First-principles data

DFT-r2SCAN gives a neutral indium monovacancy (VIn) (site 2 of 5) in In5NP4 [#8] (cell size N_atoms = 30) a mean outward shift of the defect site's first shell of neighbours of -0.261 Å and a largest shift of a host atom of 0.276 Å.
r2SCAN+D3(BJ) predicts that a neutral Hf vacancy in HfTiSnS6 [P3m1] (36-atom cell) has a mean outward shift of the defect site's first shell of neighbours of -0.004 Å and a largest shift of a host atom of 0.119 Å.
DFT-r2SCAN gives a neutral Mg-on-Ba antisite in BaSrMg2Si2 [P4mm] (24-atom cell) a mean outward shift of the defect site's first shell of neighbours of -0.026 Å and a largest shift of a host atom of 0.132 Å.
DFT-r2SCAN predicts that neutral antisite silver on the copper sublattice (AgCu) in AgCuIn4 [#66] (cell size N_atoms = 36) has a mean outward shift of the defect site's first shell of neighbours of 0.065 Å and a largest shift of a host atom of 0.076 Å.
DFT-r2SCAN predicts that a neutral Te vacancy (next to 1 Au and 3 Ni) in AuNi5Te8 [I-4m2] (28-atom cell) has a mean outward shift of the defect site's first shell of neighbours of 0.189 Å and a largest shift of a host atom of 0.279 Å.
DFT-r2SCAN gives a neutral zirconium monovacancy (VZr) (site 1 of 2) in MgZr3Pd12 [#123] (cell size N_atoms = 32) a mean outward shift of the defect site's first shell of neighbours of -0.025 Å and a largest shift of a host atom of 0.197 Å.
DFT-r2SCAN gives neutral antisite aluminum on the palladium sublattice (AlPd) (12-fold site) in Pd3Al [#127] (cell size N_atoms = 32) a mean outward shift of the defect site's first shell of neighbours of -0.036 Å and a largest shift of a host atom of 0.172 Å.
DFT-r2SCAN predicts that a neutral Pb vacancy (next to 2 Se and 4 Te) in Pb4SeTe3 [Cmmm] (32-atom cell) has a mean outward shift of the defect site's first shell of neighbours of 0.061 Å and a largest shift of a host atom of 0.221 Å.